First-principles data

antipolar orthorhombic (Pbca) HfO2 with Y on 6.25% of the cation sites and compensating vacancies on 1.56% of the O sites, clamped to the polar phase's (001) plane at +1% biaxial strain, in its own lowest orientation, one quasi-random Hf30Y2O63 cell | DFT (PBEsol) (remark: not checked against measurements) | energy above the polar Pca2_1 film: -13.7 meV per formula unit
polar orthorhombic (Pca21) Hf0.5Zr0.5O2 with uncompensated vacancies on 3.12% of the O sites, clamped to the polar phase's (111) plane at +2% biaxial strain, in its own lowest orientation, one quasi-random Hf16Zr16O62 cell | DFT-LDA (remark: not checked against measurements) | energy above the polar Pca2_1 film: 0.0 meV per formula unit
HfO₂ in the tetragonal P42/nmc structure with Sr replacing 6.25% of the cations, charge-balanced by vacancies on 3.12% of the O sites, Hf₃₀Sr₂O₆₂ SQS supercell, one configuration, matched to the polar phase's (111) plane at +2% biaxial strain, own lowest-energy orientation | r²SCAN+rVV10 (remark: this method missed its lab check; the polar phase is strongly distorted; the tetragonal cell is distorted, and is tetragonal only on average) | energy above the polar Pca2_1 film: -13.6 meV per formula unit
antipolar Pbca phase of Hf₀.₅Zr₀.₅O₂ with Lu substituted on 6.25% of the cation sites and 1.56% of the O sites vacant for charge compensation, Hf₁₅Zr₁₅Lu₂O₆₃ SQS supercell, one configuration, matched to the polar phase's (001) plane at -2% biaxial strain, own lowest-energy orientation | DFT-LDA (remark: not checked against measurements) | energy above the polar Pca2_1 film: -44.3 meV per formula unit